RbLuTe₂ (P6₃/mmc) by r²SCAN+rVV10 shifted to the HSE06 gap => n(0) 2.47, clamped-ion dielectric permittivity ε(∞) 6.10, real part of the complex refractive index at 589 nm 2.71, long-wavelength refractive-index anisotropy 0.127, optical birefringence at 589 nm 0.210, lowest photon energy with direct absorption coefficient α_dir ≥ 1 μm⁻¹ 3.08 eV
LaBS3 (C2/m) by r²SCAN shifted to the HSE06 gap => n(0) 2.58, clamped-ion dielectric permittivity ε(∞) 6.64, real part of the complex refractive index at 589 nm 2.74, long-wavelength refractive-index anisotropy 0.109, optical birefringence at 589 nm 0.122, V-number 13
Sr₃FeO₄F (I4/mcm) by r²SCAN+U shifted to the HSE06 gap => n(0) 1.84, clamped-ion dielectric permittivity ε(∞) 3.38, real part of the complex refractive index at 589 nm 1.87, long-wavelength refractive-index anisotropy 0.041, optical birefringence at 589 nm 0.047, V-number 35
C₁₈H₈CuF₄N₂O₄ (P1̄) by r²SCAN+rVV10 shifted to the HSE06 gap => n(0) 1.77, clamped-ion dielectric permittivity ε(∞) 3.14, real part of the complex refractive index at 589 nm 1.81, long-wavelength refractive-index anisotropy 0.306, optical birefringence at 589 nm 0.345, V-number 25
NaDyP2S6 (P-1) by r²SCAN shifted to the HSE06 gap => n(0) 2.29, clamped-ion dielectric permittivity ε(∞) 5.24, real part of the complex refractive index at 589 nm 2.39, long-wavelength refractive-index anisotropy 0.205, optical birefringence at 589 nm 0.228, V-number 18
Rb2(O2)Br (C2/m) by r²SCAN+rVV10 shifted to the HSE06 gap => n(0) 1.53, clamped-ion dielectric permittivity ε(∞) 2.35, real part of the complex refractive index at 589 nm 1.55, long-wavelength refractive-index anisotropy 0.087, optical birefringence at 589 nm 0.092, V-number 48
Ho2Te3 (Fddd) by r²SCAN+rVV10 shifted to the HSE06 gap => n(0) 2.92, clamped-ion dielectric permittivity ε(∞) 8.55, real part of the complex refractive index at 589 nm 3.72, long-wavelength refractive-index anisotropy 0.010, optical birefringence at 589 nm 0.092, lowest photon energy with direct absorption coefficient α_dir ≥ 1 μm⁻¹ 2.02 eV
LiTlGeF₆ (P312) by r²SCAN shifted to the HSE06 gap => n(0) 1.53, clamped-ion dielectric permittivity ε(∞) 2.33, real part of the complex refractive index at 589 nm 1.54, long-wavelength refractive-index anisotropy 0.006, optical birefringence at 589 nm 0.005, V-number 46
C₁₆H₁₈Cl₂N₂O₁₀Pd (P1̄) by r²SCAN+rVV10 shifted to the HSE06 gap => n(0) 1.73, clamped-ion dielectric permittivity ε(∞) 2.99, real part of the complex refractive index at 589 nm 1.77, long-wavelength refractive-index anisotropy 0.253, optical birefringence at 589 nm 0.274, V-number 27
CsRbTlCl₃ (P2₁/m) by r²SCAN+rVV10 shifted to the HSE06 gap => n(0) 1.73, clamped-ion dielectric permittivity ε(∞) 2.99, real part of the complex refractive index at 589 nm 1.76, long-wavelength refractive-index anisotropy 0.027, optical birefringence at 589 nm 0.029, V-number 27
C₃₂H₃₂N₂ (P1̄) by r²SCAN+rVV10 shifted to the HSE06 gap => n(0) 1.86, clamped-ion dielectric permittivity ε(∞) 3.46, real part of the complex refractive index at 589 nm 1.95, long-wavelength refractive-index anisotropy 0.285, optical birefringence at 589 nm 0.402, V-number 11
LuHPo (P6̄m2) by r²SCAN shifted to the HSE06 gap+SOC => n(0) 3.33, clamped-ion dielectric permittivity ε(∞) 11.1, real part of the complex refractive index at 589 nm 4.00, long-wavelength refractive-index anisotropy 0.254, optical birefringence at 589 nm 0.348, lowest photon energy with direct absorption coefficient α_dir ≥ 1 μm⁻¹ 1.74 eV
Pb₂SnCl₆ (P4₂/mnm) by r²SCAN shifted to the HSE06 gap+SOC => n(0) 2.08, clamped-ion dielectric permittivity ε(∞) 4.33, real part of the complex refractive index at 589 nm 2.21, long-wavelength refractive-index anisotropy 0.002, optical birefringence at 589 nm 0.039, lowest photon energy with direct absorption coefficient α_dir ≥ 1 μm⁻¹ 2.92 eV
KTlIn2I4 (P2/m) by r²SCAN+rVV10 shifted to the HSE06 gap => n(0) 2.32, clamped-ion dielectric permittivity ε(∞) 5.39, real part of the complex refractive index at 589 nm 2.55, long-wavelength refractive-index anisotropy 0.002, optical birefringence at 589 nm 0.008, lowest photon energy with direct absorption coefficient α_dir ≥ 1 μm⁻¹ 2.42 eV
K₃OsO₄(OH)₂ (P2₁/m) by r²SCAN shifted to the HSE06 gap => n(0) 1.86, clamped-ion dielectric permittivity ε(∞) 3.47, real part of the complex refractive index at 589 nm 2.03, long-wavelength refractive-index anisotropy 0.150, optical birefringence at 589 nm 0.259, lowest photon energy with direct absorption coefficient α_dir ≥ 1 μm⁻¹ 2.17 eV
Rb₂ZnCo₃F₁₂ (P1̄) by r²SCAN+U shifted to the HSE06 gap => n(0) 1.60, clamped-ion dielectric permittivity ε(∞) 2.55, real part of the complex refractive index at 589 nm 1.61, long-wavelength refractive-index anisotropy 0.090, optical birefringence at 589 nm 0.221, lowest photon energy with direct absorption coefficient α_dir ≥ 1 μm⁻¹ 1.59 eV
C₁₇H₁₀FN₃O₂ (P1̄) by r²SCAN+rVV10 shifted to the HSE06 gap => n(0) 1.94, clamped-ion dielectric permittivity ε(∞) 3.74, real part of the complex refractive index at 589 nm 2.05, long-wavelength refractive-index anisotropy 0.743, optical birefringence at 589 nm 0.932, V-number 8.4
InTa₃O₉ (Pnma) by r²SCAN shifted to the HSE06 gap => n(0) 2.22, clamped-ion dielectric permittivity ε(∞) 4.93, real part of the complex refractive index at 589 nm 2.28, long-wavelength refractive-index anisotropy 0.085, optical birefringence at 589 nm 0.099, V-number 28
Ba₃Cr₂TaO₉ (Ama2) by r²SCAN+U shifted to the HSE06 gap => n(0) 2.49, clamped-ion dielectric permittivity ε(∞) 6.19, real part of the complex refractive index at 589 nm 1.69, long-wavelength refractive-index anisotropy 0.200, optical birefringence at 589 nm 1.217, lowest photon energy with direct absorption coefficient α_dir ≥ 1 μm⁻¹ 1.25 eV
ScGaS3 (Pnma) by r²SCAN shifted to the HSE06 gap => n(0) 2.35, clamped-ion dielectric permittivity ε(∞) 5.52, real part of the complex refractive index at 589 nm 2.49, long-wavelength refractive-index anisotropy 0.089, optical birefringence at 589 nm 0.114, V-number 13
Rb₅KH₆ (C2/m) by r²SCAN+rVV10 shifted to the HSE06 gap => n(0) 1.61, clamped-ion dielectric permittivity ε(∞) 2.60, real part of the complex refractive index at 589 nm 1.66, long-wavelength refractive-index anisotropy 0.000, optical birefringence at 589 nm 0.000, V-number 17
FrLi₂I₃ (P4̄m2) by r²SCAN shifted to the HSE06 gap+SOC => n(0) 1.82, clamped-ion dielectric permittivity ε(∞) 3.30, real part of the complex refractive index at 589 nm 1.86, long-wavelength refractive-index anisotropy 0.003, optical birefringence at 589 nm 0.003, V-number 25
BiTiSbO₆ (P3̄1c) by r²SCAN shifted to the HSE06 gap => n(0) 2.23, clamped-ion dielectric permittivity ε(∞) 4.97, real part of the complex refractive index at 589 nm 2.32, long-wavelength refractive-index anisotropy 0.039, optical birefringence at 589 nm 0.032, V-number 19
KLaUS4 (Imma) by r²SCAN+rVV10 shifted to the HSE06 gap => n(0) 2.07, clamped-ion dielectric permittivity ε(∞) 4.28, real part of the complex refractive index at 589 nm 2.16, long-wavelength refractive-index anisotropy 0.095, optical birefringence at 589 nm 0.156, lowest photon energy with direct absorption coefficient α_dir ≥ 1 μm⁻¹ 2.77 eV